First-principles data

clean Si(001)-2×1, reaction GeH3Cl(g) → GeH3* + Cl* (dissociative adsorption; the two halves go to facing atoms of two dimer rows) at whichever two nearby dimer atoms give the lowest path (bare Si and bare Si), 2.36 nm² cell
functional: RPBE//r2SCAN+rVV10
remark: not checked against measurements
adsorption energy before reaction (negative if bound): 0.08 eV

amorphous In-Ga-Zn oxide (In:Ga:Zn = 1:2:1), O atom (neighbours Ga at 1.87 Å (which has 5 O), Ga at 1.88 Å (3 O), In at 2.08 Å (5 O); 2.57 Å from the defect) at an O vacancy (charge 0; the missing O was bonded to 1 In and 2 Ga; nearest metals Ga at 1.6 Å, Ga at 1.6 Å, In at 2.9 Å, Ga at 3.1 Å and Zn at 3.1 Å)
functional: LAK ΔSCF on r2SCAN geometries
remark: not checked against measurements; a learned potential made the glass
core-level O 1s binding-energy shift (relative to its element's mean in the defect-free film): -0.10 eV

short-circuited Ir(111)/Hf0.5Zr0.5O2(111)/Ir(111) capacitor with the film in the ferroelectric Pca2_1 phase, 6 cation planes thick, ordered alloy, fcc Ir strained to fit the film, abrupt single-domain model, polarization counted from cubic fluorite, with 1/2 F added for each outermost cation at its top interface, polarized away from the top interface
functional: r2SCAN+rVV10
remark: not checked against measurements
out-of-plane zero-field polarization of the structure in the film's middle (counted from cubic fluorite): 30.5 μC/cm²
electric displacement field in the film's middle: 30.4 μC/cm²
out-of-plane strain in the film's middle (relative to the bulk at the same in-plane lattice): 0.0 %
mean out-of-plane polar cation-anion offset in the bulk: 0.17 Å

β-Si3N4(0001) with 6.0 NH2 and 6.0 NH per nm², loss peak (mostly the antisymmetric N-H stretch of weakly hydrogen-bonded NH2 bonded to Si) in the infrared difference spectrum (after less before, reacting groups only, field normal to the surface, 20 cm-1 line width) of the step N-H* + RuCp2 → N-Ru(C5H5)* + CpH, 1.5 nm² cell
functional: r2SCAN+rVV10
remark: such values missed their lab check in r2SCAN+rVV10; the product may have lower forms
harmonic wavenumber: 3607 cm-1

α-cristobalite SiO2(101) with a single-silanol density of 4.9 nm⁻², band of the O-H stretch of weakly hydrogen-bonded OH bonded to Si (one mode per cell) at the reacting site after the step O-HfCl3* + Me2NNH2 → O-HfCl2(NHNMe2)* + HCl (earlier: HfCl4 binds at O-H and loses Cl as HCl), 1.6 nm² cell
functional: r2SCAN+rVV10
remark: not checked against measurements; the product may have lower forms
infrared intensity (per cell, field normal to the surface): 4.9 km/mol

adsorbed Ru(acac)2(CO)2 → adsorbed Ru(acac)(CO)2 + adsorbed acac on Ru(10-15) pre-covered by CO at 5.9 nm⁻², 1.69 nm² cell, acac: acetylacetonate
functional: harmonic transition-state theory on RPBE//rev-vdW-DF2
remark: DFT didn't follow the whole path; may be too fast, as any rise to the separated fragments isn't counted; the reactant is unbound in this method, so this means little
log10 of the forward rate constant in s⁻¹ (200 °C): 10.0
log10 of the forward rate constant in s⁻¹ (300 °C): 10.9
log10 of the forward rate constant in s⁻¹ (400 °C): 11.5

GaN [P6_3mc, no. 186], interstitial Ni at the threading edge (a-type) dislocation, Burgers vector 1/3⟨11-20⟩, line along [0001], glide plane (1-100), core structure: 8 ring, one defect per 10.4 Å of line
functional: HSE06 on r2SCAN geometries
remark: the same calculation in r2SCAN missed its lab check in Si; the clean core has a lower form, which was corrected for; the core shifts or is rebuilt, so it depends on the defects' spacing
binding energy to the dislocation (positive if they attract, Fermi level 0.65 eV above the valence band): 3.96 eV
binding energy to the dislocation (positive if they attract, Fermi level 2.84 eV above the valence band): 5.81 eV

β-Ga2O3(010) hydroxylated to 5.8 terminal OH and 5.8 bridging OH per nm², etch step *Ga + *OH + HF(g) + NH3(g) → *Ga-F + H2O(g) + NH3(g) (HF turning OH into H2O, with NH3 as the proton's relay), 1.37 nm² cell
functional: r2SCAN+rVV10
change in the cell's outward dipole (after the step, with any gaseous product gone, from the surface before the step): -0.30 e Å

α-PbO2-type TiO2 with 2 In and 1 Mo both substituting for Ti per 16 formula units, lowest arrangement found, stress-free
functional: DFT (LDA)
remark: the same calculation in r2SCAN+rVV10 missed its lab check; the rutile cell can't hold a distortion that may lower it; these methods wrongly put other TiO2 phases below rutile; the α-PbO2-type cell's phonons weren't tested
energy relative to the rutile phase: -49.0 meV per formula unit

alpha-Al2O3 [R-3c, no. 167], Si_Al–Zn_Al, charge +1, spin 1/2, about C1 symmetry, nucleus: O with 3 Al at 1.86 to 1.95 Å and 1 Zn at 2.07 Å, with the most spin
functional: hybrid DFT (HSE06)
principal ¹⁷O hyperfine value (smallest in size): 6.68 MHz
principal ¹⁷O hyperfine value (middle in size): 6.76 MHz
principal ¹⁷O hyperfine value (largest in size): -95.2 MHz
core-polarization part of the isotropic ¹⁷O hyperfine coupling: 28.4 MHz

4H-SiC [P6_3mc, no. 186], N_C–N_i, on the quasi-cubic site of C, net spin 1 μB at charge +1 and 0 μB at charge 0, in a metastable form at charge 0
functional: hybrid DFT (HSE06)
remark: it has rearranged away from the named sites; such energies were too low in their lab check
vertical emission energy if radiative (electron capture at charge +1): 0.64 eV
vertical photoionization energy (electron release from charge 0): 2.80 eV
vertical emission energy if radiative (hole capture at charge 0): 0.34 eV
vertical photoionization energy (hole release from charge +1): 2.50 eV

perovskite BaZrO3 with 2 Ga for Zr and 1 O vacancy in 8 formula units, lowest arrangement found, stress-free, space group Amm2, pseudocubic axes a ≤ b ≤ c, single domain at 0 K and fixed strain
functional: DFT (LDA)
remark: the same calculation in r2SCAN+rVV10 missed its lab check
lowest principal static permittivity: 32.7
middle principal static permittivity: 35.2
highest principal static permittivity: 45.6